Computed values

SevenNet-l3i5 (machine-learned potential) predicts that Hf2Sn2S5O3 (space group Cm) (remark: doubtful: the cell and its end members may not have kept one structure) has a mixing enthalpy with respect to P-421m HfSnO4 and P-421m HfSnS4 of 94.33 meV atom⁻¹. GFN1-xTB (tight binding) gives monoclinic ordered AlP0.25As0.75 (space group Cm, #8) a V/N of 21.5 Å^3/atom.